Computed values

[GGA-PBEsol] Ti3Al5 (Pmmm), (010) in-plane biaxial strain of +3%, no out-of-plane cell relaxation: mean distance to the nearest neighbour = 2.806 Å, shortest distance from Al to its first shell of neighbours = 2.789 Å, longest distance from Al to its first shell of neighbours = 2.975 Å
[GGA-PBE] PtPdSi4 (R-3m), constrained to the PtPdNi4 lattice: mean distance to the nearest neighbour = 2.374 Å, mean distance from the Si site to its 8 nearest neighbours = 2.495 Å
[PBE+D3(BJ)] ReSTe (P63mc), constrained to the WSTe lattice: mean distance to the nearest neighbour = 2.503 Å, mean distance from the Re site to its 6 nearest neighbours = 2.570 Å
[GGA-PBEsol] Ti3VSi3Ge (Pm), (010) in-plane biaxial strain of +2%, no out-of-plane cell relaxation: mean distance to the nearest neighbour = 2.573 Å, shortest distance from V to its first shell of neighbours = 2.493 Å, longest distance from V to its first shell of neighbours = 3.233 Å
[GGA-PBE] PtNi3SiGe3 (Pm), +1.5% shear strain between [100] and [010]: mean distance to the nearest neighbour = 2.373 Å, shortest distance from Si to its first shell of neighbours = 2.330 Å, longest distance from Si to its first shell of neighbours = 2.840 Å
[GGA-PBE] Hf2PtS5Se, sheet, +2% uniaxial strain in its plane, at right angles to a shortest lattice vector, other dimensions held: mean distance to the nearest neighbour = 2.489 Å, height between the outermost atoms = 3.133 Å, shortest distance from Pt to its first shell of neighbours = 2.423 Å, longest distance from Pt to its first shell of neighbours = 2.552 Å
[rVV10] TiPBr (P-6m2), (0001) in-plane biaxial strain of +1.5%, no out-of-plane cell relaxation: mean distance to the nearest neighbour = 2.539 Å, shortest distance from Br to its first shell of neighbours = 2.718 Å, longest distance from Br to its first shell of neighbours = 2.718 Å
[GGA-PBE] Ti3CoPd2Ge3 (Amm2), +0.75% shear strain between [010] and [001]: mean distance to the nearest neighbour = 2.494 Å, shortest distance from Ti to its first shell of neighbours = 2.640 Å, longest distance from Ti to its first shell of neighbours = 3.072 Å
[GGA-PBEsol] beta-MnO2 (P42/mnm), +4.5% shear strain between [100] and [001]: mean distance to the nearest neighbour = 1.854 Å, shortest distance from Mn to its first shell of neighbours = 1.854 Å, longest distance from Mn to its first shell of neighbours = 1.881 Å
[GGA-PBEsol] MnFe2NiB2 (Fmm2), applied [100]–[010] shear of +1.8%: mean distance to the nearest neighbour = 2.115 Å, shortest distance from Ni to its first shell of neighbours = 2.120 Å, longest distance from Ni to its first shell of neighbours = 2.685 Å
[GGA-PBE] ordered Ta0.5Nb0.5O2 (P21/c), constrained to the TaIrO4 lattice: mean distance to the nearest neighbour = 2.032 Å, mean distance from the Nb site to its 6 nearest neighbours = 2.069 Å
[GGA-PBEsol] ordered Sn0.25Si0.25Ge0.5 (P31m), (0001) in-plane biaxial strain of +3%, no out-of-plane cell relaxation: mean distance to the nearest neighbour = 2.494 Å, shortest distance from Si to its first shell of neighbours = 2.430 Å, longest distance from Si to its first shell of neighbours = 2.594 Å